Formula  Case  Method  Remark  Bader charge of C (ground state) [e]  Bader charge of C (with the core hole, counting its charge) [e]  Adsorbate's gain of Bader electrons with the core hole (which overstates the charge transfer)  Range of the initial-state C 1s shifts over the like atoms (highest less lowest) [eV]
hydroxylated α-cristobalite SiO2(101) (single silanols, 4.9 OH/nm²)  C atom (in C6H14NSi; bonded to 2 H and 2 C; one of 2 alike) of the adsorbed product of the step O-H* + SiMe3(NC4H8) → O-SiMe2(NC4H8)* + CH4, coverage = 0.61/nm2  r2SCAN on r2SCAN+rVV10 geometries  the product may have lower forms  0.05  -1.06  0.06  0.09